{"compound": "ordered Cd0.5Hg0.5Te", "space_group": "No. 156", "system": "-3% uniaxial strain along [11-20], other dimensions held", "method": "DFT-PBEsol", "remark": "without LO-TO splitting", "top optical phonon [cm-1]": 153}